At the RPBE ΔSCF on r2SCAN+rVV10 geometries level, a surface Co atom (bonded to 9 Co, and to C of the adsorbate; 0.1 Å above the adsorbate-free surface's top heavy atom; one of 3 alike) beside intact adsorbed benzene on bare Co(0001) (coverage 1.19 per nm²) (remark: its lab check passed, but had no case like this; its calibration, in a metal, may not carry over; about the mean of a spin-split line) shows a core-level Co 2p3/2 binding energy (from the Fermi level, calibrated to one measured line) of 778.18 eV.
According to r2SCAN ΔSCF on r2SCAN+rVV10 geometries, a surface Co atom (bonded to 7 Si, and to Si of the adsorbate; 0.5 Å below the adsorbate-free surface's top heavy atom) beside intact adsorbed SiF2 on clean CoSi2(111) with the surface stacking sequence Si/Co/Si (surface coverage 0.91 nm⁻²) (remark: its lab check passed, but had no case like this; its calibration, in a metal, may not carry over) has a core-level Co 2p3/2 binding energy (from the Fermi level, calibrated to one measured line) of 778.57 eV.